DFT results

When zinc blende gallium bismuthide is calculated with r2SCAN meta-GGA, the net spin moment is 0.00 μB/atom.